Computed values

r²SCAN predicts that the (010) surface of In3As2Sb in Cmc21 (11.4 Å film) has an ionization potential of 5.0 eV.
HSE predicts that the (010) surface of RbGaP in C2/m (5.9 Å film) has an ionization potential of 2.8 eV.
HISS gives the (110) monoclinic nickel platinum fluoride Ni2PtF8 surface in C2/m, no. 12 (10.8 Å thick layer) (remark: not the ground state) an ionization potential of 9.1 eV.
HISS predicts that the (11-20) trigonal FeBaTeO6 surface in P312, no. 149 (5.1 Å thick layer) has an ionization potential of 8.7 eV.
LDA gives a sheet of ZrTeS4 in C2/m (5 layers) an ionization potential of 6.1 eV.
r²SCAN+D3(BJ) gives the (100) orthorhombic magnesium zinc selenide MgZnSe2 surface in Pmn21, no. 31 (4.1 Å thick layer) an ionization potential of 6.4 eV.
PBEsol+D3 gives the neutral calcium vacancy in a sheet of CaPS3 (40 atoms per supercell) an ionization potential of 6.7 eV.
LDA predicts that the (110) monoclinic Ge2STe surface in P21/m, no. 11 (6.6 Å thick layer) has an ionization potential of 5.2 eV.
rVV10 gives a nanosheet of tetragonal SiSe2 in P-4m2, no. 115 (2 layers thick) an ionization potential of 4.9 eV.
r²SCAN+D3(BJ) gives a sheet of BiTe2Br4 in P-1 (1 layer) an ionization potential of 6.8 eV.
r²SCAN predicts that the (001) surface of RbReO4 in I41/a (13.0 Å film) has an ionization potential of 7.8 eV.
r²SCAN+D3(BJ) predicts that the (001) surface of Ba2NbN3 in C2/c (13.1 Å film) has an ionization potential of 3.7 eV.
TASK gives the (100) monoclinic cesium cadmium indium phosphide CsCdInP2 surface in C2/m, no. 12 (6.8 Å thick layer) an ionization potential of 3.3 eV.
HISS+SOC gives the (010) monoclinic silver cadmium aluminum telluride AgCdAlTe3 surface in Cm, no. 8 (11.1 Å thick layer) an ionization potential of 5.9 eV.
rVV10 gives the (110) surface of LiVSi2O6 in C2/c (12.5 Å film) an ionization potential of 4.4 eV.
r²SCAN+D3(BJ)-ATM predicts that the (10-10) hexagonal Be3N2 surface (9.8 Å thick layer) has an ionization potential of 5.2 eV.
HISS predicts that the (001) monoclinic lutetium bismuth oxide LuBiO4 surface in P2/c, no. 13 (8.1 Å thick layer) has an ionization potential of 9.2 eV.
GGA-PBEsol gives the (010) monoclinic RbHS surface in P21/m, no. 11 (15.1 Å thick layer) an ionization potential of 4.7 eV.
HSE gives the (100) monoclinic GaIn5As2Sb4 surface in C2, no. 5 (13.4 Å thick layer) an ionization potential of 4.9 eV.
GGA-PBEsol gives a (11-20) film of RbMgCrBr6 (about 10 Å thick) an ionization potential of 6.2 eV.
TPSS predicts that a nanosheet of orthorhombic platinum sulfide PtS2 in Pbca, no. 61 (4 layers thick) has an ionization potential of 5.2 eV.
r²SCAN+SOC gives the (010) surface of CdSiN2 in Pna21 (13.3 Å film) an ionization potential of 5.7 eV.
r²SCAN predicts that the (110) surface of BeTlCl3 in C2/m (20.4 Å film) has an ionization potential of 7.2 eV.
HSE predicts that the (11-20) hexagonal La2AsSb surface in P63/mmc, no. 194 (11.0 Å thick layer) has an ionization potential of 3.6 eV.